At the DFT (PBEsol) level, Fr2As3 (Fmmm) shows a ΔH_f of -0.4 eV atom⁻¹.

At the r2SCAN+SOC level, a Se atom occupying a B lattice site in Rh2NiInB (P2/m, monoclinic) (on 1 of 6 sublattice sites) shows a substitutional energy of 2.6 eV.

According to PBEsol+DMFT, Zr3ScCo8Al4 (Pm-3m, cubic) has a largest screened d-shell local moment in the paramagnetic phase of 0.325 μ_B, a maximum short-time (τ = 0) d-shell moment of 1.422 μ_B and a m*/m_band of 1.539.

According to r2SCAN meta-GGA, a Rh atom occupying a Zn lattice site in Ag2ZnSiO4 (Pc, monoclinic) (on 1 of 4 sublattice sites) (remark: doubtful: two programs disagree under PBEsol) has a max. atomic spin moment m_s of 2.002 μ_B.

According to rVV10, a free-standing 2D crystal of ZrPt2S2Se4 (Cm, monoclinic) (number of layers: 1) has an electron band mass of 0.71 m0.

According to r2SCAN+rVV10, a neutral Ta antisite on the Co site in TaCo2Cu (P4/mmm, tetragonal) (32-atom host supercell) has a near-Fermi-level density of states (DOS, window half-width ≈ 0.4 eV) of 0.468 states/eV per atom.

At the WC level, a neutral F-site vacancy in TlPdF3 (Pm-3m, cubic) (40-atom host supercell) shows a near-Fermi-level density of states (DOS, window half-width ≈ 0.4 eV) of 0.295 states/eV per atom.

At the r2SCAN+D3(BJ) level, a free-standing 2D crystal of AlSe (aluminum monoselenide) (P63mc, hexagonal) (2-layer-thick film) shows an electron affinity χ of 3.8 eV.

According to DFT (PBEsol), Fe3Co2Ni7 (C2, monoclinic) has a near-Fermi-level density of states (DOS, window half-width ≈ 0.4 eV) of 0.848 states/eV per atom, a spin polarisation of the electronic states near the Fermi level of -47.85 % and a max. atomic spin moment m_s of 2.747 μ_B.

At the SOGGA level, the (010) surface of Sc6Sb5Se (C2/m, monoclinic) (6.1 Å thick film) (remark: doubtful: it includes the strain energy of another functional's geometry) shows a surface energy γ of 1.3 J/m².

At the MS-PBEl level, a Sb atom occupying a Cd lattice site (site 2 of 6) in ordered Cd0.75Zn0.25S0.75Te0.25 (P1, triclinic) (on 1 of 12 sublattice sites) shows a theoretical largest E_g near the Fermi energy of 0.927 eV and a theoretical highest occupied to lowest unoccupied eigenvalue gap of 0.089 eV.

According to r2SCAN meta-GGA, In4Bi (C2/m, monoclinic) has a near-Fermi-level density of states (DOS, window half-width ≈ 0.2 eV) of 0.439 states/eV per atom.

At the r2SCAN meta-GGA level, an In atom occupying a Pd lattice site in CaPdRuGe2 (I-4m2, tetragonal) (on 1 of 5 sublattice sites) shows a unit-cell parameter a of 4.158 Å, a c lattice constant of 10.68 Å, a mean dopant–neighbour distance over the 4 closest atoms of 2.644 Å and a relative change in volume per atom of 1.769 %.

At the r2SCAN meta-GGA level, an O atom occupying a F lattice site (site 1 of 2) in Ba2CdSe2F2 (P-4m2, tetragonal) (on 1 of 8 sublattice sites) shows a unit-cell parameter a of 4.282 Å, a c lattice constant of 9.697 Å, a mean dopant–neighbour distance over the 4 closest atoms of 2.495 Å and a relative change in volume per atom of 1.145 %.

According to r2SCAN meta-GGA, a Ba atom occupying a Sr lattice site (8-fold site) in Sr5In3 (Fmmm, orthorhombic) (on 1 of 20 sublattice sites) has a unit-cell parameter a of 12.47 Å, a b of 12.47 Å, a c lattice constant of 16.50 Å, a mean dopant–neighbour distance over the 8 closest atoms of 3.793 Å and a relative change in volume per atom of 0.839 %.

At the PBEsol+D3(BJ) level, the (010) surface of CaLaAgTe3 (P21/m, monoclinic) (10.8 Å thick film) (remark: doubtful: it includes the strain energy of another functional's geometry) shows a surface energy γ of 1.0 J/m².

At the PBEsol+DMFT level, a neutral O-site vacancy (site 3 of 3) in K2BaCuN6O12 (Fmmm, orthorhombic) (44-atom host supercell) shows a largest screened d-shell local moment in the paramagnetic phase of 0.000 μ_B and a maximum short-time (τ = 0) d-shell moment of 0.220 μ_B.

According to r2SCAN meta-GGA, a neutral Pt vacancy (site 3 of 5) in Mn3Pt12Sn (P4/mmm) (32-atom cell, from the pure elements) (remark: doubtful: it includes the strain energy of another functional's geometry) has an E_form of 1.6 eV.

At the DFT (PBEsol) level, the (101) surface of CaNiAgGe (P4/nmm, tetragonal) (11.0 Å thick film) shows a surface energy γ of 0.6 J/m².

At the DFT (PBEsol) level, the (001) surface of ScAgTe2 (P-421m, tetragonal) (9.1 Å thick film) shows a surface energy γ of 0.3 J/m².

At the WC level, a (110) thin film of MnAu8Cu2 (approximately 8 Å thick, indexed in the ordered unit cell, with Pd on the outermost Au sites) shows a net magnetic moment μ of 0.4 μ_B/atom.

At the HSE06 hybrid DFT level, the (100) surface of TiMo2Al2 (P4/mbm, tetragonal) (6.7 Å thick film) shows a theoretical electronic band gap of 0.0 eV.

At the AM05 level, HfNi3Zn2 (P-3m1, trigonal) shows a near-Fermi-level density of states (DOS, window half-width ≈ 0.4 eV) of 0.595 states/eV per atom.

At the r2SCAN meta-GGA level, the (10-10) surface of In3Sb2 (P-3m1, trigonal) (12.7 Å thick film) shows a surface energy γ of 0.4 J/m².

At the HSE06+D3 level, SnPt2Se6 (P-31m) shows an electron band mass of 0.56 m0.

At the HSE06 hybrid DFT level, a neutral Be-site vacancy (site 2 of 2) in BeCdZn2S4 (Cm, monoclinic) (32-atom host supercell) shows a theoretical largest E_g near the Fermi energy of 2.134 eV, a theoretical highest occupied to lowest unoccupied eigenvalue gap of 0.561 eV, a net spin magnetic moment per cell of 2 μ_B and a max. atomic spin moment m_s of 0.400 μ_B.

At the r2SCAN+D3(BJ)-ATM level, a neutral Rb-site vacancy in ordered Rb0.5Na0.5MgP (P4mm, tetragonal) (24-atom host supercell) (remark: doubtful) shows a net spin magnetic moment per cell of 0.470 μ_B and a max. atomic spin moment m_s of 0.057 μ_B.

At the PET-MAD-S 1.6 (machine-learned potential) level, the (110) surface of Ba2Ca3Ag2 (C2/m) (4.2 Å film) shows a surface energy γ of 0.5 J/m².

According to LDA (VWN), the (0001) surface of Ni3Fe (P63/mmc, hexagonal) (8.0 Å thick film) (remark: doubtful: it includes the strain energy of another functional's geometry) has a surface energy γ of 2.6 J/m².

At the rMS-RPBEl level, a neutral Sr antisite on the Sn site in Sr2Zn6Sn3 (P31m, trigonal) (33-atom cell, μ_i = μ_i(pure element)) (remark: doubtful: it includes the strain energy of another functional's geometry) shows an E_form of 1.4 eV.

According to DFT (PBEsol), a neutral Zn-site vacancy (next to 4 Ni and 8 Zn) in NiAuZn6 (P4/mmm, tetragonal) (32-atom host supercell) has a near-Fermi-level density of states (DOS, window half-width ≈ 0.4 eV) of 0.288 states/eV per atom.

At the r2SCAN meta-GGA level, a Hf atom occupying a Sn lattice site in stannite copper cadmium tin selenide (I-42m, tetragonal) (on 1 of 4 sublattice sites) shows a unit-cell parameter a of 5.858 Å, a c lattice constant of 11.44 Å, a mean dopant–neighbour distance over the 4 closest atoms of 2.528 Å and a relative change in volume per atom of -0.243 %.